Simulation summary

| Compound | Case | Method | Remark | Removal energy (at the easiest site found, with any ligands taken from the surface) [eV] |
|---|---|---|---|---|
| Si(100)-(2×1), with one H on each dimer atom, after adsorbing 2.5 HF per nm² | removal of one surface atom as SiF2(g), 1.18 nm² cell | rev-vdW-DF2//r²SCAN+rVV10 | not checked against measurements; a rebuilt layer, which a real surface needn't reach; an upper bound | 1.80 |